{"compound": "KTlTeSe₄", "space_group": "Cm, No. 8", "method": "r2SCAN", "volume [Å³ per atom]": 31}
{"compound": "ordered NaCl₀.₅I₀.₅", "space_group": "I4̄2d, No. 122", "method": "PBEsol", "elastic constant C44 [GPa]": 4.18, "highest zone-centre vibration of the computed cell [cm⁻¹]": 199.8, "Poisson's ratio (Hill average)": 0.437, "longitudinal speed of sound in a polycrystal [km/s]": 2.566, "transverse speed of sound in a polycrystal [km/s]": 0.858, "elastic Debye temperature [K]": 88.19}